Simulation summary

* low-density amorphous InGaZnO₄ (5.24 g/cm³), O atom (bonded to 1 Ga and 2 Zn; 2.84 Å from the defect) at an O vacancy holding one H (charge -1; as H on metal; the missing O was bonded to 2 Ga and 1 Zn; nearest metals Ga at 2.0 Å, Ga at 2.2 Å, In at 2.6 Å, Zn at 2.6 Å and Ga at 3.3 Å): HSE06 on r2SCAN geometries (remark: such values missed their lab check; a learned potential made the glass; it may ionize in a larger cell; metals trap two of the electrons, and in HSE06 such forms are almost never as stable as charge +1) ¹⁷O NMR quadrupolar coupling parameter C_Q 5.12 MHz